First-principles data

* near-interface O vacancy with incorporated NH in model 2 of the a-SiO2/a-InGaZnO4 stack, a-InGaZnO4 side of interface 2, d = 1.3 Å: TASK (remark: one site in one model; shallow levels aren't counted; the passivant doesn't stay bonded at the defect; includes a wider rearrangement of the stack) lowest-formation-energy charge state with the Fermi level at the valence band edge of amorphous InGaZnO4 4 e, charge state of lowest formation energy at the conduction band minimum of amorphous InGaZnO4 0.00 e